Computed values

tetragonal ZrO2, palladium replacing zirconium (PdZr) by DFT-r2SCAN (remark: this charge state isn't settled) → distance from the Pd atom to its nearest neighbour, O (charge +6) 1.89 Å, displacement of the Pd atom from the lattice site (charge +6) 0.76 Å